Simulation summary

formula  symmetry  functional  remark  result
Ta4SiB  P4/mcc  DFT (r2SCAN)  -  volume 14.8 Å³ per atom
Ba2MnZn2P2O2  I4/mmm  DFT (r2SCAN)  the magnetic order is undecided  largest atomic moment 3.93 μB; magnetisation 0.00 T; size of the spin polarisation at Fermi level 0.0 %; lead of parallel spins over the best other order -2 meV per magnetic atom
Ce2Ni2Sn7As9  P-3m1  DFT (r2SCAN)  -  density 6.71 g/cm³; energy above competing phases 72 meV/atom; cohesive energy 3.68 eV/atom; states at Fermi level 0.65 per eV per atom
KLi2WO3F3  P3  r2SCAN+rVV10  -  calculated least direct gap 5.11 eV
Ca3InSnI5  P3m1  optB86b-vdW  -  volume 39.1 Å³ per atom
AuTl2As  Cmcm  r2SCAN+rVV10  -  bulk modulus 31 GPa
CuCd(OH)4  Pm  r2SCAN+D4  -  volume 9.2 Å³ per atom
RbMn2TcN4  I-42m  r2SCAN+rVV10  -  net moment 0.00 μB per atom